A neutral Ti vacancy (site 6 of 7) in HfTi7Si8 [Pm] (32-atom cell) was studied in DFT-PBE, where its density of states within about 0.4 eV of the Fermi energy equals 0.483 states/eV per atom.
A neutral rhenium vacancy in trigonal ZrReSi [P31m, #157] (27-atom supercell) was studied in DFT (r2SCAN), where its density of states within about 0.4 eV of the Fermi energy equals 0.349 states/eV per atom.
WMoRu6 [P-6m2] was studied in rev-vdW-DF2, where its density of states within about 0.4 eV of the Fermi energy equals 0.957 states/eV per atom.
monoclinic Ti$_{2}$GeNiSi$_{2}$ [C2, #5] was studied in BLYP, where its density of states within about 0.4 eV of the Fermi energy equals 0.808 states/eV per atom.
Within PBE+D3(BJ), cubic ordered Mg$_{0.25}$Cd$_{0.75}$O [Pm-3m, #221] (remark: doubtful) is found to have a density of states within about 0.4 eV of the Fermi energy of 0.025 states/eV per atom.
An aluminum atom occupying a cobalt lattice site in trigonal Co$_{2}$NiSi$_{6}$ [P-3m1, #164] (Al doping level: 25%) was studied in DFT (r2SCAN), where its density of states within about 0.4 eV of the Fermi energy equals 0.223 states/eV per atom.
Within DFT-PBEsol, trigonal TiMoC [P3m1, #156] is found to have a density of states within about 0.4 eV of the Fermi energy of 0.610 states/eV per atom.
Se substituting for P in Nb4As3P [Cm] (1 in 6) was studied in DFT (r2SCAN), where its density of states within about 0.4 eV of the Fermi energy equals 0.267 states/eV per atom.